Crystal	System	Theory	Remark	Arrhenius desorption activation energy of the intact molecule at 250 °C [eV]	Base-10 logarithm of the rate constant for desorption of the intact molecule in s⁻¹ at 150 °C	Base-10 logarithm of the rate constant for desorption of the intact molecule in s⁻¹ at 250 °C	Base-10 logarithm of the rate constant for desorption of the intact molecule in s⁻¹ at 350 °C	Base-10 logarithm of the rate constant for desorption of the intact molecule in s⁻¹ at 450 °C
(101)-oriented α-cristobalite SiO2 capped with 4.9 NH2 per nm² of surface	butanethiol adsorbed, slab cell with a surface area of 1.63 nm²	transition-state theory on HSE06-D3(BJ)//r²SCAN+rVV10	not checked against measurements; the slab has a lower form; the surface is metastable, as it has a lower form	0.61	9.8	11.2	12.1	12.8